Computed values

orthorhombic Pt3Ni(110) surface (Pmmm, orthorhombic), film 6.6 angstroms in thickness; r2SCAN+rVV10 (remark: doubtful: it includes the strain energy of another functional's geometry); surface formation energy: 2.1 J m-2
monoclinic MgSnZn2O4(010) surface (Cm, monoclinic), film 5.0 angstroms in thickness; PBEsol; surface formation energy: 0.6 J m-2
orthorhombic VRh2(100) surface (Pnma, orthorhombic), film 10.3 angstroms in thickness; HSE06 (remark: doubtful: it includes the strain energy of another functional's geometry); surface formation energy: 2.8 J m-2
orthorhombic V11Fe(001) surface (Immm, orthorhombic), film 6.2 angstroms in thickness; PBEsol; surface formation energy: 2.9 J m-2
monoclinic BeTlBr3(001) surface (C2/m, monoclinic), film 21.7 angstroms in thickness; HISS+SOC (remark: doubtful: it includes the strain energy of another functional's geometry); surface formation energy: 0.0 J m-2
Pd2In (Pnma), (010) surface, 4.2 Å film; r2SCAN+SOC (remark: doubtful: the cells may differ in a second way, such as a distortion that only some of them made, so their differences needn't come from the stated change); surface formation energy: 1.3 J m-2
Sc2Cu2Sn (P4/mbm), (100) surface, 10.6 Å film; N12; surface formation energy: 1.6 J m-2
hexagonal Ta2Mn3Si(10-10) surface (P63/mmc, hexagonal), film 12.5 angstroms in thickness; PBEsol; surface formation energy: 3.4 J m-2
rhombohedral CdHgZn3Te5(11-20) surface (R3m, rhombohedral), film 8.8 angstroms in thickness; r2SCAN+D4; surface formation energy: 0.3 J m-2
cubic ScHfIrCo(110) surface (F-43m, cubic), film 4.5 angstroms in thickness; r2SCAN; surface formation energy: 2.0 J m-2
orthorhombic BaIrIn2(001) surface (Cmcm, orthorhombic), film 8.1 angstroms in thickness; HSE06 (remark: doubtful: it includes the strain energy of another functional's geometry); surface formation energy: 0.8 J m-2
B11 TiAu(100) surface (P4/nmm, tetragonal), film 9.9 angstroms in thickness; MS-B86bl (remark: doubtful: it includes the strain energy of another functional's geometry); surface formation energy: 2.0 J m-2
hexagonal W3MoC4(11-20) surface (P-6m2, hexagonal), film 4.3 angstroms in thickness; r2SCAN+SOC (remark: doubtful: it includes the strain energy of another functional's geometry); surface formation energy: 3.9 J m-2
Ta3NbP4 (Imm2), (100) surface, 4.9 Å film; PBEsol; surface formation energy: 2.6 J m-2
trigonal LaScPt2Ge2(10-10) surface (P-3m1, trigonal), film 11.3 angstroms in thickness; PET-OMat-S (machine-learned potential); surface formation energy: 1.5 J m-2
rhombohedral K4ZnSb2(11-20) surface (R-3m, rhombohedral), film 14.8 angstroms in thickness; MACE-MPA-0 (machine-learned potential); surface formation energy: 0.2 J m-2
orthorhombic Hf2B3(100) surface (Cmcm, orthorhombic), film 6.9 angstroms in thickness; HSE06 (remark: doubtful: it includes the strain energy of another functional's geometry); surface formation energy: 3.8 J m-2
YZr2Ga (Cmcm), (110) surface, 12.5 Å film; SCAN+rVV10 (remark: doubtful: it includes the strain energy of another functional's geometry); surface formation energy: 1.7 J m-2
rhombohedral FePt2Ni2(11-20) surface (R3m, rhombohedral), film 9.3 angstroms in thickness; PBEsol; surface formation energy: 2.3 J m-2
Ti5WZn2 (I4/mmm), (100) surface, 9.0 Å film; HSE06 (remark: doubtful: it includes the strain energy of another functional's geometry); surface formation energy: 2.2 J m-2
monoclinic La2Co2Ge2N(010) surface (C2/m, monoclinic), film 7.9 angstroms in thickness; LDA (remark: doubtful: it includes the strain energy of another functional's geometry); surface formation energy: 1.6 J m-2
cubic AgAuPdSn(110) surface (F-43m, cubic), film 9.2 angstroms in thickness; HISS (remark: doubtful: it includes the strain energy of another functional's geometry); surface formation energy: 0.8 J m-2
tetragonal Ba5Zn4Ga(110) surface (P4/mmm, tetragonal), film 11.3 angstroms in thickness; PET-MAD-S 1.6 (machine-learned potential); surface formation energy: 0.4 J m-2
tetragonal Sc3CuAl2(101) surface (P4/mmm, tetragonal), film 6.1 angstroms in thickness; SevenNet-0 (machine-learned potential); surface formation energy: 1.3 J m-2